Simulation summary

| crystal | case | theory | remark | reaction energy of ligand uptake [eV] |
|---|---|---|---|---|
| (10-14) surface of FeCl2 | reaction FeI* + Cl* + HI(g) → FeI2* + HCl(g) at a top Fe atom (originally bonded to 5 Cl), lateral cell area of 1.50 nm² | rev-vdW-DF2//r2SCAN+rVV10 | not checked against measurements; its electronic state is in doubt | -0.20 |
| (100) surface of AgCl | reaction Ag* + PMe3(g) → Ag(PMe3)* at a top Ag atom (originally bonded to 4 Cl), lateral cell area of 1.81 nm² | r2SCAN+rVV10 | not checked against measurements; the whole slab distorted, so it may not be the real surface | -1.47 |
| (110) surface of α-PdCl2 | reaction Pd* + Cl* + CH3OH(g) → Pd(OCH3)* + HCl(g) at a top Pd atom (originally bonded to 4 Cl), lateral cell area of 1.55 nm² | r2SCAN+rVV10 | not checked against measurements | 0.57 |
| glassy HfOF2 | reaction Hf(acac)3* + F* + Hacac(g) → Hf(acac)4* + HF(g) at a top Hf atom (originally bonded to 6 F), lateral cell area of 1.39 nm² | RPBE//r2SCAN+rVV10 | not checked against measurements; a state may be metastable; crowded by its periodic images; one site of one small amorphous model | 2.52 |
| six-coordinate site of α-AlF3(01-12) | reaction Al* + NH3(g) → Al(NH3)* at a top Al atom (originally bonded to 6 F), lateral cell area of 1.92 nm² | r2SCAN+rVV10 | not checked against measurements; a state may be metastable | -1.89 |
| β-PbF2(111) | reaction PbBr* + F* + SiBr4(g) → PbBr2* + SiFBr3(g) at a top Pb atom (originally bonded to 7 F), 1.35 nm² cell | HSE06-D3(BJ)//r2SCAN+rVV10 | not checked against measurements; may include a rearrangement of the surface | -1.08 |
| adsorbate-free m-ZrO2(-111) | reaction Zr(tfac)2* + Htfac(g) → Zr(tfac)3* + H* (on O) (tfac = trifluoroacetylacetonate) at a top Zr atom (originally bonded to 6 O), lateral cell area of 1.33 nm² | HSE06-D3(BJ)//r2SCAN+rVV10 | not checked against measurements; a state may be metastable; crowded by its periodic images; the last uptake includes an O atom's return to its site | -0.19 |
| bare bixbyite In2O3(111) | reaction In(OiPr)* + iPrOH(g) → In(OiPr)2* + H* (on O) at a top In atom (originally bonded to 5 O), 1.78 nm² cell | ωB97M-V//r2SCAN+rVV10 | not checked against measurements; a state may be metastable | -1.01 |
| clean Y2O3(111), bixbyite (D5_3) structure | reaction Y(acnac)* + Hacnac(g) → Y(acnac)2* + H* (on O) (acnac = 4-iminopent-2-en-2-olate) at a top Y atom (originally bonded to 5 O), lateral cell area of 1.94 nm² | r2SCAN+rVV10 | not checked against measurements; a state may be metastable | -2.27 |
| fivefold-coordinated site on ScF3(100) | reaction Sc* + F* + CH3COOH(g) → Sc(CH3COO)* + HF(g) at a top Sc atom (originally bonded to 5 F), lateral cell area of 1.62 nm² | ωB97M-V//r2SCAN+rVV10 | not checked against measurements; includes a rearrangement of the surface | -0.90 |
| (010) surface of YF3 | reaction Y(HCOO)* + F* + HCOOH(g) → Y(HCOO)2* + HF(g) at a top Y atom (originally bonded to 8 F), lateral cell area of 1.66 nm² | HSE06-D3(BJ)//r2SCAN+rVV10 | not checked against measurements | -0.20 |
| LaF3(0001) | reaction La* + F* + Htfac(g) → La(tfac)* + HF(g) (tfac = trifluoroacetylacetonate) at a top La atom (originally bonded to 9 F), 1.33 nm² cell | r2SCAN+rVV10 | not checked against measurements | -0.22 |
| (001) surface of SnF4 | reaction Sn(Me2amd)2* + F* + H(Me2amd)(g) → Sn(Me2amd)3* + HF(g) (Me2amd = N,N'-dimethylacetamidinate) at a top Sn atom (originally bonded to 6 F), lateral cell area of 1.65 nm² | rev-vdW-DF2//r2SCAN+rVV10 | not checked against measurements; a state may be metastable | 0.25 |
| (-111) surface of HfF4 | reaction Hf(hfac)2* + F* + Hhfac(g) → Hf(hfac)3* + HF(g) at a top Hf atom (originally bonded to 6 F), lateral cell area of 1.78 nm² | rev-vdW-DF2//r2SCAN+rVV10 | not checked against measurements; a state may be metastable | 0.64 |
| GaN(0001) with Cl at three quarters of a monolayer relative to the top Ga layer | reaction Ga(Me2amd)* + Cl* + H(Me2amd)(g) → Ga(Me2amd)2* + HCl(g) (Me2amd = N,N'-dimethylacetamidinate) at a top Ga atom (originally bonded to 3 N and 2 Cl), lateral cell area of 1.05 nm² | HSE06-D3(BJ)//r2SCAN+rVV10 | not checked against measurements; a state may be metastable; the polar slab has an unscreened field | 3.14 |
| bare β-Ga2O3(010) | reaction Ga* + Hacac(g) → Ga(acac)* + H* (on O) at a top Ga atom (originally bonded to 3 O), 1.37 nm² cell | HSE06-D3(BJ)//r2SCAN+rVV10 | not checked against measurements; the surface is metastable, as it has a lower form | -3.82 |
| (-111) surface of HfF4 | reaction Hf* + F* + HCl(g) → HfCl* + HF(g) at a top Hf atom (originally bonded to 6 F), lateral cell area of 1.78 nm² | HSE06-D3(BJ)//r2SCAN+rVV10 | not checked against measurements | 0.13 |
| (110) surface of CuCl | reaction Cu* + Cl* + CH4(g) → Cu(CH3)* + HCl(g) at a top Cu atom (originally bonded to 3 Cl), lateral cell area of 1.60 nm² | HSE06-D3(BJ)//r2SCAN+rVV10 | not checked against measurements; the whole slab distorted, so it may not be the real surface | 1.86 |
| fivefold-coordinated site on CrF3(01-12) | reaction Cr(NMe2)* + F* + HNMe2(g) → Cr(NMe2)2* + HF(g) at a top Cr atom (originally bonded to 5 F), lateral cell area of 1.27 nm² | rev-vdW-DF2//r2SCAN+rVV10 | not checked against measurements; a ligand is more a radical than an anion; a state may be metastable; another spin state is close in energy; electrons also move or pair; includes a change of distant moments; its electronic state is in doubt | 0.79 |
| bare rutile GeO2(110) | reaction Ge(HCOO)3* + HCOOH(g) → Ge(HCOO)4* + H* (on O) at a top Ge atom (originally bonded to 5 O), 1.43 nm² cell | rev-vdW-DF2//r2SCAN+rVV10 | not checked against measurements; a state may be metastable; sensitive to the slab's thickness | -0.35 |
| fluorinated rutile SnO2(110), with 9.3 F per nm² | reaction Sn* + F* + Htfac(g) → Sn(tfac)* + HF(g) (tfac = trifluoroacetylacetonate) at a top Sn atom (originally bonded to 5 O and 1 F), 1.29 nm² cell | RPBE//r2SCAN+rVV10 | not checked against measurements; sensitive to the slab's thickness | 1.41 |
| CdF2(111) | reaction Cd(acac)* + F* + Sn(acac)2(g) → Cd(acac)2* + SnF(acac)(g) at a top Cd atom (originally bonded to 7 F), 1.50 nm² cell | RPBE//r2SCAN+rVV10 | not checked against measurements | 0.45 |
| chlorinated m-HfO2(-111), Cl areal density 9.2 × 10¹⁴ cm⁻² | reaction Hf* + Cl* + CF3COOH(g) → Hf(CF3COO)* + HCl(g) at a top Hf atom (originally bonded to 4 O and 3 Cl), lateral cell area of 1.31 nm² | rev-vdW-DF2//r2SCAN+rVV10 | not checked against measurements; includes the strain of a crowded layer; may include a rearrangement of the surface | -1.00 |